{"formula": "MgPdZnGe", "sg": "#216", "xc": "r2SCAN meta-GGA", "share of sunlight that a flat surface absorbs [%]": 35, "plasmonic quality −ε1/ε2 at 800 nm": 0.00, "reflectance at 800 nm [%]": 59, "transmittance of daylight through a film 10 nm thick [%]": 12, "contrast of the reflectance between polarisations at 800 nm [points]": 0}
{"formula": "Li2ZrF6", "sg": "P-31m", "xc": "r2SCAN meta-GGA", "static dielectric constant": 9.1}
{"formula": "Sr₃InN", "sg": "#221", "xc": "r2SCAN meta-GGA", "density [g/cm³]": 4.41, "energy above competing phases [meV/atom]": 63, "cohesive energy [eV/atom]": 3.11, "states at Fermi level [per eV per atom]": 0.95}
{"formula": "MgPtGe", "sg": "#216", "xc": "r2SCAN meta-GGA", "formation energy [eV/atom]": -0.61}